First-principles data

formula; symmetry; theory; remark; result
GaIrS2Sn; Cm; r2SCAN; signs depend on the cell's orientation; "electro-optical coefficient r11 -4.26 pm/V; electro-optical coefficient r21 -2.14 pm/V; electro-optical coefficient r62 -2.02 pm/V; electro-optical coefficient r23 1.78 pm/V; electro-optical coefficient r31 -1.59 pm/V; electro-optical coefficient r53 -1.59 pm/V"
CaF8Zn3; Cm; r2SCAN; signs depend on the cell's orientation; "electro-optical coefficient r33 2.09 pm/V; electro-optical coefficient r11 -1.00 pm/V; electro-optical coefficient r53 -0.63 pm/V; electro-optical coefficient r62 0.62 pm/V; electro-optical coefficient r31 -0.56 pm/V; electro-optical coefficient r51 0.45 pm/V"
B2Cu2SSe3; C2; r2SCAN; signs depend on the cell's orientation; "electro-optical coefficient r41 -0.18 pm/V; electro-optical coefficient r22 0.15 pm/V"
AsBaLi; P-6m2; r2SCAN and r2SCAN+rVV10; signs depend on the cell's orientation; electro-optical coefficient r22 -5.79 pm/V
Ag2CdSSe3Si; Cm; r2SCAN and r2SCAN+rVV10; signs depend on the cell's orientation; "electro-optical coefficient r51 2.62 pm/V; electro-optical coefficient r13 2.35 pm/V; electro-optical coefficient r23 -2.32 pm/V; electro-optical coefficient r42 -2.28 pm/V; electro-optical coefficient r11 1.43 pm/V; electro-optical coefficient r31 1.00 pm/V"
FGe4Na5Nd4O16; I-4; r2SCAN; signs depend on the cell's orientation; "electro-optical coefficient r63 0.63 pm/V; electro-optical coefficient r41 0.26 pm/V; electro-optical coefficient r13 -0.25 pm/V; electro-optical coefficient r51 0.23 pm/V"
Ba4BiOSb; I4mm; r2SCAN and r2SCAN+rVV10; signs depend on the cell's orientation; "electro-optical coefficient r33 -5.06 pm/V; electro-optical coefficient r51 3.93 pm/V; electro-optical coefficient r13 2.94 pm/V"
CuCNH2S2; P212121; r2SCAN; signs depend on the cell's orientation; "electro-optical coefficient r41 1.26 pm/V; electro-optical coefficient r52 0.74 pm/V; electro-optical coefficient r63 0.31 pm/V"
Se2F; P1; r2SCAN and r2SCAN+rVV10; signs depend on the cell's orientation; "electro-optical coefficient r33 -6.18 pm/V; electro-optical coefficient r43 -5.53 pm/V; electro-optical coefficient r23 5.31 pm/V; electro-optical coefficient r22 -4.42 pm/V; electro-optical coefficient r61 -4.41 pm/V; electro-optical coefficient r32 -3.04 pm/V"
AuGaTi; F-43m; r2SCAN; signs depend on the cell's orientation; electro-optical coefficient r41 -0.38 pm/V
BLa3O9W; P63; r2SCAN; signs depend on the cell's orientation; "electro-optical coefficient r33 3.04 pm/V; electro-optical coefficient r13 -0.38 pm/V; electro-optical coefficient r51 -0.25 pm/V; electro-optical coefficient r41 0.14 pm/V"
γ-AlBaF5; -; r2SCAN; signs depend on the cell's orientation; "electro-optical coefficient r41 -0.06 pm/V; electro-optical coefficient r52 0.01 pm/V"
CO8Rb3V; Cm; r2SCAN; signs depend on the cell's orientation; "electro-optical coefficient r51 -3.05 pm/V; electro-optical coefficient r13 -2.14 pm/V; electro-optical coefficient r11 -1.89 pm/V; electro-optical coefficient r33 -1.88 pm/V; electro-optical coefficient r31 -1.83 pm/V; electro-optical coefficient r42 -1.56 pm/V"
K2TiSi3O9; R3; r2SCAN; signs depend on the cell's orientation; "electro-optical coefficient r11 -2.06 pm/V; electro-optical coefficient r33 1.08 pm/V; electro-optical coefficient r41 -0.86 pm/V; electro-optical coefficient r13 -0.28 pm/V; electro-optical coefficient r51 -0.14 pm/V; electro-optical coefficient r22 0.12 pm/V"
Cd2SSe2Zn; Cmc21; r2SCAN and r2SCAN+rVV10; signs depend on the cell's orientation; "electro-optical coefficient r33 2.83 pm/V; electro-optical coefficient r23 -1.61 pm/V; electro-optical coefficient r13 -1.52 pm/V; electro-optical coefficient r42 -1.47 pm/V; electro-optical coefficient r51 -1.34 pm/V"
GaLaSe2; Pm; r2SCAN and r2SCAN+rVV10; signs depend on the cell's orientation; "electro-optical coefficient r53 0.66 pm/V; electro-optical coefficient r51 0.63 pm/V; electro-optical coefficient r42 0.60 pm/V; electro-optical coefficient r31 -0.31 pm/V"
HfZrS6; Pm; r2SCAN and r2SCAN+rVV10; signs depend on the cell's orientation; "electro-optical coefficient r33 1.42 pm/V; electro-optical coefficient r42 -0.39 pm/V; electro-optical coefficient r13 -0.10 pm/V; electro-optical coefficient r31 -0.09 pm/V; electro-optical coefficient r53 -0.08 pm/V; electro-optical coefficient r11 0.05 pm/V"
Hf2S3Se3; Pm; r2SCAN and r2SCAN+rVV10; signs depend on the cell's orientation; "electro-optical coefficient r11 4.84 pm/V; electro-optical coefficient r51 -0.87 pm/V; electro-optical coefficient r13 -0.62 pm/V; electro-optical coefficient r62 0.27 pm/V; electro-optical coefficient r33 -0.27 pm/V; electro-optical coefficient r31 -0.25 pm/V"
CdSeTe4Zn4; Imm2; r2SCAN and r2SCAN+rVV10; signs depend on the cell's orientation; "electro-optical coefficient r51 3.80 pm/V; electro-optical coefficient r13 3.80 pm/V; electro-optical coefficient r42 -3.69 pm/V; electro-optical coefficient r23 -3.60 pm/V; electro-optical coefficient r33 0.08 pm/V"
O6Pb4Ti; Cc; r2SCAN; signs depend on the cell's orientation; "electro-optical coefficient r33 5.80 pm/V; electro-optical coefficient r11 -3.70 pm/V; electro-optical coefficient r23 -2.35 pm/V; electro-optical coefficient r13 1.92 pm/V; electro-optical coefficient r62 1.73 pm/V; electro-optical coefficient r31 -0.70 pm/V"
Al2O4Sr; C2; r2SCAN; signs depend on the cell's orientation; "electro-optical coefficient r43 -1.37 pm/V; electro-optical coefficient r22 -1.19 pm/V; electro-optical coefficient r32 -1.01 pm/V; electro-optical coefficient r12 -0.57 pm/V; electro-optical coefficient r41 0.52 pm/V; electro-optical coefficient r63 0.42 pm/V"
Janus SnSeS; P3m1; r2SCAN and r2SCAN+rVV10; signs depend on the cell's orientation; "electro-optical coefficient r22 1.21 pm/V; electro-optical coefficient r33 0.94 pm/V; electro-optical coefficient r51 0.72 pm/V; electro-optical coefficient r13 0.45 pm/V"
AgN2P; I-42d; r2SCAN; signs depend on the cell's orientation; "electro-optical coefficient r41 -1.44 pm/V; electro-optical coefficient r63 -1.42 pm/V"
BiF5Ge; P1; r2SCAN; signs depend on the cell's orientation; "electro-optical coefficient r62 -6.97 pm/V; electro-optical coefficient r33 4.97 pm/V; electro-optical coefficient r21 -4.64 pm/V; electro-optical coefficient r53 -4.26 pm/V; electro-optical coefficient r11 -3.94 pm/V; electro-optical coefficient r31 -2.60 pm/V"